DFT results

According to r2SCAN+rVV10, AgAlGeTe4 in I-4 has a n(Ag 4d) per atom summed over filled states of 9.9, an occupied Ag 4d band center relative to the valence band maximum of -3.75 eV, a n(Al 3p) per atom summed over filled states of 1.9, a n(Ge 4s) per atom summed over filled states of 1.4, an occupied Ge 4s band center relative to the valence band maximum of -9.29 eV and a n(Ge 4p) per atom summed over filled states of 2.5.
According to r2SCAN, MgZrPd2Cu2Al2 in #115 has a n(Zr 4d) per atom summed over filled states of 3.1, an occupied Zr 4d band center relative to the Fermi level of -2.75 eV, a n(Pd 4d) per atom summed over filled states of 9.3, an occupied Pd 4d band center relative to the Fermi level of -3.84 eV, a n(Cu 3d) per atom summed over filled states of 9.7 and an occupied Cu 3d band center relative to the Fermi level of -3.38 eV.
At the r2SCAN level, La5RuSi2 in #55 shows a n(La 5d) per atom summed over filled states of 2.1, an occupied La 5d band center relative to the Fermi level of -1.75 eV, a n(La 4f) per atom summed over filled states of 0.2, an occupied La 4f band center relative to the Fermi level of -1.45 eV, a n(Ru 4d) per atom summed over filled states of 7.4 and an occupied Ru 4d band center relative to the Fermi level of -2.23 eV.
At the r2SCAN level, La2Rh2Sn3 in #12 shows a n(La 5d) per atom summed over filled states of 2.1, an occupied La 5d band center relative to the Fermi level of -2.24 eV, a n(La 4f) per atom summed over filled states of 0.2, an occupied La 4f band center relative to the Fermi level of -1.69 eV, a n(Rh 4d) per atom summed over filled states of 8.4 and an occupied Rh 4d band center relative to the Fermi level of -2.40 eV.
At the r2SCAN level, CdAmTiSbO7 in #74 shows a n(O 2p) per atom summed over filled states of 5.0 and an occupied O 2p band center relative to the valence band maximum of -4.57 eV.
At the r2SCAN level, Y2Co2Ni15 in R-3m shows a n(Y 4d) per atom summed over filled states of 2.3, an occupied Y 4d band center relative to the Fermi level of -2.88 eV, a n(Co 3d) per atom summed over filled states of 7.7, an occupied Co 3d band center relative to the Fermi level of -2.77 eV, a n(Ni 3d) per atom summed over filled states of 8.8 and an occupied Ni 3d band center relative to the Fermi level of -2.21 eV.
According to r2SCAN, V6MoRh in #65 has a n(V 3d) per atom summed over filled states of 3.9, an occupied V 3d band center relative to the Fermi level of -1.53 eV, a n(Mo 4d) per atom summed over filled states of 5.5, an occupied Mo 4d band center relative to the Fermi level of -2.31 eV, a n(Rh 4d) per atom summed over filled states of 8.2 and an occupied Rh 4d band center relative to the Fermi level of -3.72 eV.
At the r2SCAN+rVV10 level, C12H15ClN2OS in #2 shows a n(C 2p) per atom summed over filled states of 2.7, an occupied C 2p band center relative to the valence band maximum of -4.91 eV, a n(H 1s) per atom summed over filled states of 0.7, an occupied H 1s band center relative to the valence band maximum of -5.23 eV, a n(O 2p) per atom summed over filled states of 4.3 and an occupied O 2p band center relative to the valence band maximum of -3.61 eV.
At the r2SCAN+rVV10 level, C4H10HgS2 in #15 shows a n(Hg 5d) per atom summed over filled states of 9.9, an occupied Hg 5d band center relative to the valence band maximum of -6.17 eV, a n(C 2p) per atom summed over filled states of 3.3, an occupied C 2p band center relative to the valence band maximum of -5.54 eV, a n(H 1s) per atom summed over filled states of 0.7 and an occupied H 1s band center relative to the valence band maximum of -5.56 eV.
At the r2SCAN level, ScPdAg2 in #216 shows a n(Sc 3d) per atom summed over filled states of 1.7, an occupied Sc 3d band center relative to the Fermi level of -2.40 eV, a n(Pd 4d) per atom summed over filled states of 9.4, an occupied Pd 4d band center relative to the Fermi level of -2.96 eV, a n(Ag 4d) per atom summed over filled states of 9.8 and an occupied Ag 4d band center relative to the Fermi level of -5.14 eV.
According to r2SCAN+rVV10, Ce2H2IBr3 in #156 has a n(Ce 5d) per atom summed over filled states of 1.8, a n(Ce 4f) per atom summed over filled states of 1.2, an occupied Ce 4f band center relative to the valence band maximum of -0.35 eV, a n(H 1s) per atom summed over filled states of 1.1, an occupied H 1s band center relative to the valence band maximum of -3.42 eV and a n(I 5p) per atom summed over filled states of 5.2.
At the r2SCAN level, Au5Zn3 in Cmmm shows a n(Au 5d) per atom summed over filled states of 9.8, an occupied Au 5d band center relative to the Fermi level of -4.94 eV, a n(Zn 3d) per atom summed over filled states of 10 and an occupied Zn 3d band center relative to the Fermi level of -7.86 eV.
According to r2SCAN, PtAsP in #14 has a n(Pt 5d) per atom summed over filled states of 8.6, an occupied Pt 5d band center relative to the Fermi level of -4.93 eV, a n(As 4s) per atom summed over filled states of 1.7, an occupied As 4s band center relative to the Fermi level of -11.70 eV, a n(As 4p) per atom summed over filled states of 3.4 and an occupied As 4p band center relative to the Fermi level of -4.27 eV.
At the r2SCAN level, TaMnFeSi in #216 shows a n(Ta 5d) per atom summed over filled states of 4.1, an occupied Ta 5d band center relative to the valence band maximum of -3.34 eV, a n(Mn 3d) per atom summed over filled states of 6.2, an occupied Mn 3d band center relative to the valence band maximum of -1.60 eV, a n(Fe 3d) per atom summed over filled states of 7.0 and an occupied Fe 3d band center relative to the valence band maximum of -2.02 eV.
At the r2SCAN+rVV10 level, C24H12I4N2 in #2 shows a n(I 5p) per atom summed over filled states of 4.8 and an occupied I 5p band center relative to the valence band maximum of -1.84 eV.
According to r2SCAN+rVV10, Mg2SnBi in #1 has a n(Sn 5s) per atom summed over filled states of 1.6, an occupied Sn 5s band center relative to the Fermi level of -7.57 eV, a n(Sn 5p) per atom summed over filled states of 3.3, an occupied Sn 5p band center relative to the Fermi level of -2.67 eV, a n(Bi 6s) per atom summed over filled states of 1.9 and an occupied Bi 6s band center relative to the Fermi level of -11.29 eV.
According to r2SCAN, Bi2O2(SO3) in #1 has a n(O 2p) per atom summed over filled states of 4.9 and an occupied O 2p band center relative to the valence band maximum of -3.54 eV.
According to r2SCAN+rVV10, Cs4Re6(CN)4S9 in #2 has a n(N 2p) per atom summed over filled states of 3.6, an occupied N 2p band center relative to the valence band maximum of -4.15 eV, a n(S 3p) per atom summed over filled states of 4.5 and an occupied S 3p band center relative to the valence band maximum of -3.47 eV.
At the r2SCAN level, Sc3ZnC in #221 shows a n(Sc 3d) per atom summed over filled states of 1.8, an occupied Sc 3d band center relative to the Fermi level of -1.57 eV, a n(Zn 3d) per atom summed over filled states of 9.9, an occupied Zn 3d band center relative to the Fermi level of -6.54 eV, a n(C 2p) per atom summed over filled states of 3.6 and an occupied C 2p band center relative to the Fermi level of -2.37 eV.
According to r2SCAN+U, Na2Cu3(SeO3)4·4H2O in #14 has a n(O 2p) per atom summed over filled states of 5.0 and an occupied O 2p band center relative to the valence band maximum of -3.01 eV.
At the r2SCAN level, paracostibite (cobalt sulfoantimonide) shows a n(S 3p) per atom summed over filled states of 4.5 and an occupied S 3p band center relative to the valence band maximum of -4.30 eV.
According to r2SCAN+rVV10, NH4Zn(NH3)PO4 in #14 has a n(N 2p) per atom summed over filled states of 4.3, an occupied N 2p band center relative to the valence band maximum of -5.98 eV, a n(H 1s) per atom summed over filled states of 0.5 and an occupied H 1s band center relative to the valence band maximum of -6.80 eV.
According to r2SCAN, La6Au2O in #14 has a n(O 2p) per atom summed over filled states of 4.8 and an occupied O 2p band center relative to the Fermi level of -5.11 eV.
At the r2SCAN level, CeHg2F8 in #121 shows a n(Ce 5d) per atom summed over filled states of 1.1, an occupied Ce 5d band center relative to the valence band maximum of -3.17 eV, a n(Ce 4f) per atom summed over filled states of 0.8, an occupied Ce 4f band center relative to the valence band maximum of -1.93 eV, a n(Hg 5d) per atom summed over filled states of 9.9 and an occupied Hg 5d band center relative to the valence band maximum of -3.49 eV.
At the r2SCAN level, Ag2AuZnGa in #11 shows a n(Ag 4d) per atom summed over filled states of 9.8, an occupied Ag 4d band center relative to the Fermi level of -5.20 eV, a n(Au 5d) per atom summed over filled states of 9.7, an occupied Au 5d band center relative to the Fermi level of -5.07 eV, a n(Zn 3d) per atom summed over filled states of 10 and an occupied Zn 3d band center relative to the Fermi level of -7.82 eV.
At the r2SCAN level, Li2CeFeH8 in #10 shows a n(H 1s) per atom summed over filled states of 1.3 and an occupied H 1s band center relative to the Fermi level of -3.87 eV.
According to r2SCAN+rVV10, Au2SiTe4 in #121 has a n(Au 5d) per atom summed over filled states of 9.7, an occupied Au 5d band center relative to the Fermi level of -4.36 eV, a n(Si 3p) per atom summed over filled states of 2.5, a n(Te 5s) per atom summed over filled states of 1.8, an occupied Te 5s band center relative to the Fermi level of -11.48 eV and a n(Te 5p) per atom summed over filled states of 4.3.
According to r2SCAN, Ti4GaSbN2 in #187 has a n(Ti 3d) per atom summed over filled states of 2.8, an occupied Ti 3d band center relative to the Fermi level of -2.65 eV, a n(Ga 4s) per atom summed over filled states of 1.2, an occupied Ga 4s band center relative to the Fermi level of -6.22 eV, a n(Ga 4p) per atom summed over filled states of 2.3 and an occupied Ga 4p band center relative to the Fermi level of -2.69 eV.
According to r2SCAN+rVV10, TlIn2AcBr6 in R3 has a n(Tl 6s) per atom summed over filled states of 1.9, an occupied Tl 6s band center relative to the valence band maximum of -3.98 eV, a n(Tl 6p) per atom summed over filled states of 0.8, a n(In 5s) per atom summed over filled states of 1.9, an occupied In 5s band center relative to the valence band maximum of -2.23 eV and a n(In 5p) per atom summed over filled states of 0.9.
At the r2SCAN+rVV10 level, CsPBr3 in #2 shows a n(Cs 5p) per atom summed over filled states of 6.0, an occupied Cs 5p band center relative to the valence band maximum of -7.17 eV, a n(P 3p) per atom summed over filled states of 2.9, a n(Br 4p) per atom summed over filled states of 5.4 and an occupied Br 4p band center relative to the valence band maximum of -2.30 eV.
At the r2SCAN level, zinc fluorogermanate (ZnGeF6) in #163 shows a n(Zn 3d) per atom summed over filled states of 10, an occupied Zn 3d band center relative to the valence band maximum of -2.17 eV, a n(Ge 4s) per atom summed over filled states of 0.5, an occupied Ge 4s band center relative to the valence band maximum of -7.17 eV, a n(Ge 4p) per atom summed over filled states of 0.7 and an occupied Ge 4p band center relative to the valence band maximum of -4.18 eV.
At the r2SCAN level, PrAuPb in #194 shows a n(Pr 5d) per atom summed over filled states of 2.1, an occupied Pr 5d band center relative to the Fermi level of -2.33 eV, a n(Au 5d) per atom summed over filled states of 9.6, an occupied Au 5d band center relative to the Fermi level of -4.87 eV, a n(Pb 6s) per atom summed over filled states of 1.5 and an occupied Pb 6s band center relative to the Fermi level of -9.16 eV.